F substituting for Se in freestanding pentagonal-structured monolayer PdSe2; r2SCAN+rVV10 (remark: the carrier is lower when delocalised; such values missed their lab check); (+/0) level relative to the valence band maximum: -0.51 eV; (+/0) level's depth below the conduction band minimum: 2.12 eV; (+1/0) transition level referenced to vacuum: -6.12 eV
reaction MoH2Cp2* → MoH2(cyclo[CCHCHCHCH])(Cp)* + H* on Mo(110) precovered with 11.4 H per nm², 1.75 nm² cell; harmonic transition-state theory on rev-vdW-DF2 (remark: this method missed its lab check on clean surfaces' barriers; the barrier may be far too high, as the path may not begin at the reactant's lowest pose; may be too fast, as any rise to the separated fragments isn't counted); decadic logarithm of the reactive sticking coefficient at 300 °C in the absence of blocking by the layer: 0.0